Compound & Symmetry & Case & Functional & Remark & Result \\
\hline
Sn2Cr3Te8 & C2/m & - & MACE-MPA-0 (machine-learned potential) & - & wavenumber of the lowest-lying optical phonon at the Brillouin zone centre (negative if imaginary) 34.24 cm⁻¹ \\
hexagonal BaCF$_{2}$MnO$_{3}$ & No. 176 & ferromagnetic configuration & DFT-LDA & - & largest local magnetic moment (spin contribution) 4.523 Bohr magnetons \\
TaOBr3 & Aem2 & - & MS1 & doubtful & reciprocal of the direction-averaged inverse hole effective mass 2.106 m₀ \\
tetragonal AgCuNi$_{8}$ & No. 83 & - & MACE-MPA-0 (machine-learned potential) & - & wavenumber of the lowest-lying optical phonon at the Brillouin zone centre (negative if imaginary) 120.4 cm⁻¹ \\